DFT results

Within r2SCAN meta-GGA, a Zn atom (bonded to 4 O; 3.09 Å from the defect) at interstitial H (charge -1; as a hydroxyl; nearest metals Ga at 2.4 Å, Ga at 2.4 Å, Zn at 2.6 Å, Zn at 3.1 Å and Zn at 3.1 Å) in non-crystalline InGaZnO$_4$ (remark: not checked against measurements; a learned potential made the glass; metals trap two of the electrons, and in HSE06 such forms are almost never as stable as charge +1; includes a lasting rearrangement of the glass; without the cell's charged background, about 0.2 eV higher per unit of positive charge; with the core hole its sign may differ) is found to have an initial-state Zn 1s binding-energy shift (relative to its element's mean in the defect-free film) of -0.08 eV and an initial-state Zn 1s binding-energy shift (relative to the same atom without the defect) of 0.10 eV.